Simulation summary

wurtzite AlSb (P63mc), V_Sb
functional: r2SCAN+rVV10 with HSE06 band edges
remark: further charges may be stable
(-/+) transition level above the valence band: 0.57 eV
(-/+) transition level below the conduction band: 1.07 eV
(3-/-) transition level above the valence band: 1.00 eV
(3-/-) transition level below the conduction band: 0.64 eV

LiInMo3O8 (P3m1), interstitial H
functional: r2SCAN with HSE06 band edges
(0/+) donor level above the valence band: 1.20 eV
(0/+) donor level below the conduction band: 1.48 eV
(-/0) acceptor level above the valence band: 2.36 eV
(-/0) acceptor level below the conduction band: 0.32 eV

ZnAs2 (P43212), O on As's site, site 8b at 0.0 0.98 0.87
functional: r2SCAN with HSE06 band edges
(0/+) donor level above the valence band: 0.62 eV
(0/+) donor level below the conduction band: 1.11 eV
(-/0) acceptor level above the valence band: 0.90 eV
(-/0) acceptor level below the conduction band: 0.84 eV

huntite CaMg3(CO3)4, La_Ca
functional: r2SCAN with HSE06 band edges
remark: further charges may be stable
(-/+) transition level above the valence band: 5.44 eV
(-/+) transition level below the conduction band: 1.60 eV

rock-salt YN (Fm-3m), S on N's site
functional: hybrid DFT (HSE06)
remark: further charges may be stable
(0/+) donor level above the valence band: 1.10 eV
(0/+) donor level below the conduction band: 0.00 eV

GaN, (Ca_Ga + Sc_Ga) complex
functional: DFT (r2SCAN)
(0/+) donor level above the valence band: -0.19 eV
(-/0) acceptor level above the valence band: 0.14 eV

Rb4Th2(P2Se6)3 (P-1), Th vacancy, site 2i at 0.19 0.78 0.28
functional: r2SCAN+rVV10 with HSE06 band edges
remark: further charges may be stable
(-/0) acceptor level above the valence band: 1.01 eV
(-/0) acceptor level below the conduction band: 1.32 eV
(2-/-) double acceptor level above the valence band: 1.11 eV
(2-/-) double acceptor level below the conduction band: 1.22 eV

BaLa2ZnO5 (I4/mcm), Zn vacancy
functional: r2SCAN with HSE06 band edges
remark: further charges may be stable
(0/2+) transition level above the valence band: 0.81 eV
(0/2+) transition level below the conduction band: 3.84 eV
(2-/0) transition level above the valence band: 0.99 eV
(2-/0) transition level below the conduction band: 3.67 eV

Sr3ZnPdO6 (R-3c), Li_Zn
functional: r2SCAN with HSE06 band edges
remark: further charges may be stable
(-/0) acceptor level above the valence band: 0.73 eV
(-/0) acceptor level below the conduction band: 3.10 eV

MgCuP (Pnma), Cu vacancy
functional: r2SCAN with HSE06 band edges
(-/0) acceptor level above the valence band: 0.01 eV
(-/0) acceptor level below the conduction band: 0.48 eV

BaSe3 (P-421m), O_Se, site multiplicity 4, Wyckoff letter e, coordinates 0.19 0.69 0.48
functional: r2SCAN+rVV10 with HSE06 band edges
(0/+) donor level above the valence band: 0.33 eV
(0/+) donor level below the conduction band: 1.58 eV
(2-/0) transition level above the valence band: 1.68 eV
(2-/0) transition level below the conduction band: 0.24 eV

OsTe2 (Pnnm), As on Te's site
functional: r2SCAN with HSE06 band edges
(0/+) donor level above the valence band: 0.23 eV
(0/+) donor level below the conduction band: 0.90 eV
(-/0) acceptor level above the valence band: 0.27 eV
(-/0) acceptor level below the conduction band: 0.86 eV

alpha-quartz SiO2 (P3221), P on Si's site next to interstitial F
functional: hybrid DFT (HSE06)
remark: P_Si–F_i(0) is lower with its parts further apart
(0/+) donor level above the valence band: 0.95 eV
(0/+) donor level below the conduction band: 6.83 eV

CaAl4S7 (Pmn21), F on S's site, site 4b at 0.12 0.31 0.31
functional: hybrid DFT (HSE06)
(-/+) transition level above the valence band: 2.88 eV
(-/+) transition level below the conduction band: 1.64 eV

Ba3W2O9 (R-3c), O_i
functional: hybrid DFT (HSE06)
(+/2+) double donor level above the valence band: 0.56 eV
(+/2+) double donor level below the conduction band: 4.45 eV
(0/+) donor level above the valence band: 1.29 eV
(0/+) donor level below the conduction band: 3.72 eV
(2-/0) transition level above the valence band: 3.14 eV
(2-/0) transition level below the conduction band: 1.87 eV

LiSi2N3 (Cmc21), V_N, position 4a, x/a = 0, y/b = 0.23, z/c = 0.57
functional: hybrid DFT (HSE06)
remark: further charges may be stable
(3-/-) transition level above the valence band: 5.59 eV
(3-/-) transition level below the conduction band: 0.91 eV